* Ag15CuTa15NbO48 (space group P1): r2SCANh formation energy from the elements -2.24 eV per atom
* GeP2N4 (space group Pna21): r2SCAN+rVV10 volume per atom 12.1 Å^3/atom